Formula	Space group	Method	Remark	Volume per atom [Å³ per atom]
Li3Ag2Cu	No. 38	HSE06	-	15.7
Y4Au2InGa	No. 12	PET-MAD-S 1.6 (machine-learned potential)	-	23.8
Na2HgSe2	No. 139	r2SCAN	-	29.4
Pb2FeBiO6	C2/m	PET-OMat-S (machine-learned potential)	not the ground state	14.1
MnFe5GeGa	No. 38	HSE06	doubtful	13.5
RuSnPb7	No. 174	r²SCAN+SOC	-	28.2
HfZrSe2Te2	No. 6	rVV10	-	28.9
ZrPbO4	No. 88	HSE06	-	12.0
Lu5ScZn5Si	No. 35	r2SCAN	-	20.2
Lu2Ni2Sn	No. 127	PET-OMat-S (machine-learned potential)	-	18.7
AgIr2Cu21	No. 10	r2SCAN	-	12.0
Cs3H2F	No. 71	PET-MAD-S 1.6+D3(BJ) (machine-learned potential)	-	29.3
ZrSi2O6	C2/c	MACE-MPA-0 (machine-learned potential)	-	13.3
TiSe3	No. 11	r²SCAN+D3(BJ)	-	21.5
Sc5SnTe5	C2/m	PBEsol	-	26.2
AcZnAsO	No. 129	HSE06	-	20.4
Sc6Pd2GaSn3	No. 107	r2SCAN	-	20.5
Sr3MgIn2	No. 10	HSE03	-	34.7
Lu3Au5	No. 189	PBEsol	-	20.5
Ba8ZnGa2	No. 12	PBEsol	-	39.9
InSbGeTe4	No. 160	r²SCAN+rVV10	-	30.4
Ruddlesden-Popper Sr3Fe2O6	No. 139	r2SCAN	not the ground state	13.8
In2Ga4Te3S3	No. 8	r²SCAN+D3(BJ)	-	27.0
Rh4Pt	No. 87	PBEsol	-	13.8